monoclinic hafnium(IV) oxide, Si substitutional on Hf, charge -1, C1 symmetry, local vibrational mode: the 2nd highest of 2, mainly a stretch of O-Si | r²SCAN (remark: its lab check passed, but had no case like this; may lie within the host's longitudinal optical band) | Δω_harm (²⁸Si→³⁰Si at defect Si): -5.7 cm-1